DFT results

CsCuAs (C2/m), (010) slab, 4.1 Å thin film / LDA / E_surf: 0.74 J/m^2